Simulation summary

We ran MACE-MPA-0 (machine-learned potential) on neutral H_i in CuAsO4 [I-4, no. 82] (24-atom supercell, referenced to the pure elements) and found that its ΔEf is -2.03 eV.
We ran r2SCAN on the CuAu2Ti (110) surface [P4/mmm, no. 123] (d_slab = 6.3 Å) and found that its WF is 4.47 eV.
When the NiCoMn2 (100) surface [I-4m2, no. 119] (d_slab = 3.5 Å) is calculated with PBEsol, the mean distance to the closest neighbouring atom is 2.350 Å, the distance between the top and bottom atomic planes of the slab is 2.515 Å and the closest atom–atom distance is 2.222 Å.
When S_Se in Zn2OSe [I-42d, no. 122] (substitution level 1/8) is calculated with PET-OMat-S+D3(BJ) (machine-learned potential), the energy of substitution is -0.49 eV.